Simulation summary

PBEsol predicts that rhombohedral Sn6AuNi [R-3] has a density of states within about 0.2 eV of the Fermi energy of 0.423 states/eV per atom. r2SCAN+D4 gives monoclinic UCsO3Br [P21/m] (+2% uniaxial strain along [010]) a calculated direct gap E_g,dir of 2.097 eV.